{"formula": "Ga3PAs2", "sg": "I-4m2", "case": "(100) surface, 7.9 Å film", "xc": "HSE06@PBE", "computed E_gap [eV]": 1.67}